Compound; Symmetry; Case; Functional; Remark; Result
ordered Hf0.5Zr0.5O2; Pc; complex formed by an oxygen vacancy and zirconium-site lanthanum, polar orthorhombic phase, Hf and Zr in alternate (001) planes, charge +1, on the O site with 2 Zr at 2.04 to 2.16 Å and 1 Hf at 2.13 Å; r2SCAN; such values missed their lab check; "initial-state O 1s binding-energy shift from the perfect crystal (one atom 3.7 Å from the defect's centre) 0.23 eV; initial-state O 1s binding-energy shift from the perfect crystal (one atom 4.8 Å from the defect's centre, the lower in value of 2 sorts there) 0.34 eV; initial-state O 1s binding-energy shift from the perfect crystal (one atom 4.8 Å from the defect's centre, the higher in value of 2 sorts there) 0.44 eV; initial-state O 1s binding-energy shift from the perfect crystal (one atom 4.9 Å from the defect's centre) 0.44 eV"
monoclinic hafnia; P21/c; complex formed by hafnium-site zirconium and oxygen-site sulfur, charge 0, on the O site with 3 Hf at 2.04 to 2.14 Å; r2SCAN; such values missed their lab check; "initial-state O 1s binding-energy shift from the perfect crystal (one atom 4.6 Å from the defect's centre) 0.18 eV; initial-state O 1s binding-energy shift from the perfect crystal (one atom 4.9 Å from the defect's centre) 0.26 eV"
monoclinic zirconium dioxide; P21/c; complex formed by zirconium-site strontium and oxygen-site carbon, charge -2, on the O site with 4 Zr at 2.15 to 2.27 Å; r2SCAN; such values missed their lab check; "initial-state O 1s binding-energy shift from the perfect crystal (one atom 2.4 Å from the defect's centre) -0.79 eV; initial-state O 1s binding-energy shift from the perfect crystal (one atom 2.5 Å from the defect's centre) -0.56 eV; initial-state O 1s binding-energy shift from the perfect crystal (one atom 2.7 Å from the defect's centre) 1.04 eV; initial-state O 1s binding-energy shift from the perfect crystal (one atom 3.0 Å from the defect's centre) -0.82 eV; initial-state O 1s binding-energy shift from the perfect crystal (one atom 3.1 Å from the defect's centre, the lower in value of 2 sorts there) -0.78 eV; initial-state O 1s binding-energy shift from the perfect crystal (one atom 3.1 Å from the defect's centre, the higher in value of 2 sorts there) -0.41 eV"
bixbyite scandia; -; complex formed by scandium-site zirconium and scandium-site aluminum, charge +1, on the Sc site with 6 O at 2.12 Å and the Sc site with 6 O at 2.08 to 2.16 Å; r2SCAN; such values missed their lab check; "initial-state O 1s binding-energy shift from the perfect crystal (one atom 3.0 Å from the defect's centre) 0.05 eV; initial-state O 1s binding-energy shift from the perfect crystal (one atom 3.7 Å from the defect's centre, the lower in value of 2 sorts there) 0.05 eV; initial-state O 1s binding-energy shift from the perfect crystal (one atom 3.7 Å from the defect's centre, the higher in value of 2 sorts there) 0.56 eV; initial-state O 1s binding-energy shift from the perfect crystal (one atom 3.8 Å from the defect's centre) 0.47 eV"
hexagonal lanthana; P-3m1; complex formed by a lanthanum vacancy and lanthanum-site hafnium, charge 0, on the O site with 4 La at 2.37 to 2.45 Å; r2SCAN; such values missed their lab check; "initial-state O 1s binding-energy shift from the perfect crystal (one atom 1.5 Å from the defect's centre) 2.71 eV; initial-state O 1s binding-energy shift from the perfect crystal (one atom 2.1 Å from the defect's centre) 0.11 eV; initial-state O 1s binding-energy shift from the perfect crystal (one atom 2.5 Å from the defect's centre) 0.27 eV; initial-state O 1s binding-energy shift from the perfect crystal (one atom 3.0 Å from the defect's centre) 2.81 eV; initial-state O 1s binding-energy shift from the perfect crystal (one atom 3.4 Å from the defect's centre, the lower in value of 2 sorts there) -0.23 eV; initial-state O 1s binding-energy shift from the perfect crystal (one atom 3.4 Å from the defect's centre, the higher in value of 2 sorts there) 0.28 eV"
rhombohedral LaAlO3; R-3c; F on O's site next to a vacancy of La, charge -2; r2SCAN; such values missed their lab check; "initial-state O 1s binding-energy shift from the perfect crystal (mean over 4 atoms 2.5 Å from the defect's centre) -0.33 eV; initial-state O 1s binding-energy shift from the perfect crystal (mean over 2 atoms 3.0 Å from the defect's centre) -0.43 eV; initial-state O 1s binding-energy shift from the perfect crystal (mean over 4 atoms 3.5 Å from the defect's centre, the lower in value of 2 sorts there) -0.52 eV; initial-state O 1s binding-energy shift from the perfect crystal (mean over 4 atoms 3.5 Å from the defect's centre, the higher in value of 2 sorts there) -0.16 eV"
alpha-aluminum oxide; -; complex formed by aluminum-site silicon and oxygen-site carbon, charge -3; r2SCAN; such values missed their lab check; initial-state O 1s binding-energy shift from the perfect crystal (one atom 3.6 Å from the defect's centre) -1.59 eV
alpha-quartz germania; -; complex formed by a germanium vacancy and oxygen-site fluorine, charge -1; r2SCAN; such values missed their lab check; "initial-state O 1s binding-energy shift from the perfect crystal (one atom 1.4 Å from the defect's centre) 0.81 eV; initial-state O 1s binding-energy shift from the perfect crystal (one atom 2.3 Å from the defect's centre) 0.94 eV; initial-state O 1s binding-energy shift from the perfect crystal (one atom 2.4 Å from the defect's centre) -1.84 eV; initial-state Ge 2p binding-energy shift from the perfect crystal (one atom 3.0 Å from the defect's centre) -0.29 eV; initial-state Ge 2p binding-energy shift from the perfect crystal (one atom 3.1 Å from the defect's centre, the lower in value of 2 sorts there) -1.06 eV; initial-state Ge 2p binding-energy shift from the perfect crystal (one atom 3.1 Å from the defect's centre, the higher in value of 2 sorts there) -0.23 eV"